Simulation summary

* TiFeAs2 (P-3m1): r2SCAN theoretical density 5.62 g/cm^3, E_hull (compound itself excluded from the hull) 226 meV per atom, cohesive energy E_c 4.13 eV per atom, N(E_F) 0.49 per eV per atom
* tetragonal HgBe3O4 (I-4m2): r²SCAN+rVV10 theoretical density 6.61 g/cm^3, E_hull (compound itself excluded from the hull) 170 meV per atom, cohesive energy E_c 5.18 eV per atom
* hexagonal W2Be2C3 (P6_3/mmc): r2SCAN theoretical density 11.43 g/cm^3, cohesive energy E_c 6.84 eV per atom, N(E_F) 0.064 per eV per atom
* tetragonal MgBe2N2 (P-4m2): r2SCAN theoretical density 2.71 g/cm^3, cohesive energy E_c 4.90 eV per atom
* AgHg2GaTe4 (I-42m): r²SCAN+rVV10 theoretical density 6.98 g/cm^3, E_hull (compound itself excluded from the hull) 3 meV per atom, cohesive energy E_c 2.44 eV per atom
* hexagonal ZrSnS4 (P6_3/mmc): r²SCAN+rVV10 theoretical density 4.12 g/cm^3, E_hull (compound itself excluded from the hull) 160 meV per atom, cohesive energy E_c 4.62 eV per atom
* trigonal Ag3ZrNbS5 (P3), nonmagnetic calculation: r²SCAN+rVV10 theoretical density 5.23 g/cm^3, cohesive energy E_c 4.67 eV per atom, N(E_F) 0.147 per eV per atom
* tetragonal Zr2AuIn2 (I4_1/amd): r2SCAN theoretical density 8.90 g/cm^3, E_hull (compound itself excluded from the hull) 183 meV per atom, cohesive energy E_c 4.28 eV per atom, N(E_F) 0.65 per eV per atom